First-principles data

compound & space group & system & method & largest screened d-shell local moment in the paramagnetic phase [μB] & largest instantaneous d-shell magnetic moment [μB] & effective mass enhancement \\
\hline
Hf4VN4 & I4/m & (100) surface, 6.9 Å film & PBEsol+DMFT & 0.597 & 1.890 & 1.315 \\